Calculated properties

Compound & Symmetry & Functional & Shear modulus [GPa] & Young's modulus [GPa] \\
\hline
Bi$_{2}$SeS$_{2}$ & Pnma & r2SCAN+rVV10 & 12 & 33 \\